{"formula": "SiC", "sg": "I-4m2", "xc": "GGA-PBEsol", "calculated density [g/cc]": 3.162, "mean distance to the closest neighbouring atom [Å]": 1.811, "lattice parameter along the a axis [Å]": 2.952, "length of lattice vector c [Å]": 24.16, "mean distance between the Si site and its first-shell neighbors [Å]": 1.857, "observed": "SiC (4H, P63mc): density = 3.2 g/cm³"}
{"formula": "NbAg", "sg": "P4/nmm", "case": "+0.5% biaxial strain in the (001) plane", "xc": "r²SCAN", "cell volume per atom [Å³/atom]": 18.0}